Calculated properties

formula, space group, system, theory, remark, result
ZnN6, P1, "neutral Cl interstitial, 28-atom cell", GGA-PBEsol, -, net spin moment of the cell 1 μB; largest spin moment on one atom 0.090 μB
tetragonal AgCd2AlO4, "I-42m, No. 121", "(100) slab, film thickness 7.6 Å", HSE, -, ionization potential 7.43 eV
tetragonal TaMn4Al3, "P4/mmm, No. 123", -, MACE-MPA-0 (machine-learned potential), -, shear modulus (Hill average) 73.13 GPa; Young's modulus (Hill average) 186.3 GPa; elastic constant C11 189.8 GPa; elastic constant C12 130.8 GPa; elastic constant C13 97.64 GPa; elastic constant C33 203.1 GPa
orthorhombic La3Pt3P2, "Cmcm, No. 63", -, r²SCAN, -, formation energy -1.39 eV per atom
monoclinic RhCoRu2Ni2, "Cm, No. 8", -, r²SCAN, -, mean distance from Co to its 12 nearest neighbours 2.580 Å; mean distance from Ru to its 12 nearest neighbours 2.598 Å
tetragonal Nb2Ni, "I4/mcm, No. 140", "point defect Zr_{Nb}, substitution level 1/16", r2SCAN+rVV10, -, substitution energy -0.08 eV
hexagonal CrPd3Cu3, "P63/m, No. 176", -, GGA-PBEsol, not the ground state, net magnetic moment 0.50 μB per atom
rhombohedral PdTe, "R3m, No. 160", "point defect Vac_{Pd}⁰, supercell of 30 atoms", GGA-PBEsol, -, density of states within about 0.4 eV of the Fermi level 0.462 states/eV per atom
Au3In, -, "(001)-cut slab, approximately 10 Å thick, with Sb on the outermost In sites", HSE, -, work function 4.58 eV
monoclinic Ga2Se3, "C2/m, No. 12", -, r2SCAN+D3(BJ), -, lattice constant a 13.46 Å; lattice constant b 3.687 Å; lattice constant c 10.20 Å
trigonal V2W, "P-3m1, No. 164", "(10-10) slab, film thickness 3.7 Å", r2SCAN+D3(BJ), -, work function 4.27 eV
K8Na3Tl13, R-3m, "neutral K vacancy (12-fold site), 24-atom cell, from the pure elements", HSE, doubtful: it includes the strain energy of another functional's geometry, formation energy 0.75 eV
cubic ScRu2Bi, "Fm-3m, No. 225", "(110) slab, film thickness 6.8 Å", mBEEF, -, density of states within about 0.2 eV of the Fermi level 0.808 states/eV per atom
monoclinic In6NAs5, "Cm, No. 8", "point defect Vac_{As}⁰ (site 2 of 3), supercell of 36 atoms", r²SCAN, -, mean outward shift of the defect site's first shell of neighbours -0.272 Å; largest shift of a host atom 0.518 Å
orthorhombic CaRhBi, "Pnma, No. 62", -, HSEsol, -, density of states within about 0.4 eV of the Fermi level 0.454 states/eV per atom
tetragonal Hf4PtPd, "P4/mmm, No. 123", "point defect Ti_{Hf} (next to 9 Hf, 1 Pd and 4 Pt), 2.78% Ti doping", v2-sregTM, -, density of states within about 0.4 eV of the Fermi level 0.625 states/eV per atom
rhombohedral Nb7Ir6, "R-3m, No. 166", "(10-11) slab, film thickness 13.4 Å", DFT-LDA, -, density of states within about 0.2 eV of the Fermi level 1.032 states/eV per atom
hexagonal RuB, "P-6m2, No. 187", "(11-20) slab, film thickness 7.1 Å", HSE, -, theoretical band gap 0.00 eV
tetragonal WRhNi6, "I4/mmm, No. 139", "(100) slab, film thickness 7.3 Å", GGA-PBEsol, -, surface energy 2.70 J/m²
orthorhombic MoReS2Te2, "Imm2, No. 44", "(110) slab, film thickness 10.0 Å", vdW-DF-cx, -, ionization potential 4.66 eV
trigonal Sr2Au3Ga6, "P31m, No. 157", "point defect Ga_{i}⁰, supercell of 33 atoms", DFT-LDA, -, density of states within about 0.4 eV of the Fermi level 0.386 states/eV per atom
orthorhombic Lu2Cu2SrPbSe6, "Amm2, No. 38", -, GGA-PBEsol, -, mean electron effective mass 0.58 electron masses
orthorhombic NiAl2, "Immm, No. 71", "(100) slab, film thickness 7.8 Å", TM, -, density of states within about 0.2 eV of the Fermi level 0.319 states/eV per atom
orthorhombic MgZnGa2Al2O8, "Imm2, No. 44", "point defect Vac_{O}⁰ (next to 1 Al, 2 Ga and 1 Mg), 28-atom host supercell, chemical potentials taken from the elemental phases", LAK, doubtful: it includes the strain energy of another functional's geometry, formation energy 6.25 eV